Task: estimate the HSE06 result for trigonal F6 Li1 Ti1 Tl1 (space group P312).
Answer: formation energy -3.2 eV/atom

Task: estimate the LDA result for rhombohedral Fe1 Mn1 (space group R$\bar{3}$m) (remark: not the ground state; doubtful: it includes the strain energy of another functional's geometry).
Answer: formation energy -0.1 eV/atom

Task: estimate the r2SCAN result for tetragonal Nb4 Ta5 (space group I4/mmm).
Answer: formation energy 0.0 eV/atom

Task: estimate the r2SCAN result for tetragonal In1 La2 Pt4 Si3 (space group P$\bar{4}$m2).
Answer: formation energy -1.1 eV/atom

Task: estimate the LDA result for orthorhombic As1 Ba2 Li3 Sb2 Sr1 (space group Amm2) (remark: doubtful: it includes the strain energy of another functional's geometry).
Answer: formation energy -1.0 eV/atom

Q: What does LDA give for Zn2PSb3 (space group Cmc21) (remark: doubtful: it includes the strain energy of another functional's geometry)?
A: The formation energy is 0.1 eV/atom.

Q: What does PBEsol give for rhombohedral C2 Cu3 Ni3 (space group R32)?
A: The formation energy is 0.3 eV/atom.

Task: estimate the PET-OMat-S (machine-learned potential) result for β-CuCNS (space group R3m).
Answer: formation energy 0.1 eV/atom